BLYP predicts that monoclinic N$_2$ScY$_2$ (space group No. 8) (remark: doubtful: it includes the strain energy of another functional's geometry) has an excess enthalpy over a mechanical mixture of P$\bar{3}$m1 Sc$_3$N$_2$ and P$\bar{3}$m1 Y$_3$N$_2$ of 49.55 meV/atom.